First-principles data

Within DFT (r2SCAN), Mn<sub>3</sub>Nb<sub>8</sub>O<sub>16</sub> (space group Cm) is found to have a total magnetic moment per atom of 0.0 Bohr magnetons per atom.